[r2SCAN+rVV10] Cu/Au(111) (single adatom): nearest Au neighbor distance in the transition-state geometry of the most favorable hop = 2.44 Å, adatom height at the transition state of the easiest hop, relative to the clean surface's outermost atom = 1.72 Å, Bader charge in the transition state (TS) of the easiest hop = 0.31 e, adatom spin moment magnitude (Hirshfeld) at the lowest-barrier hopping saddle point = 0.00 Bohr magnetons